| Crystal | Symmetry | Functional | Result |
|---|---|---|---|
| C10H10N4OS | P-1 | r2SCAN+rVV10 | bulk modulus B0 16 GPa |
| VPtGa | Cmmm | r2SCAN meta-GGA | ε2^inter(3 eV) 18; ε2^inter(5 eV) 9.6 |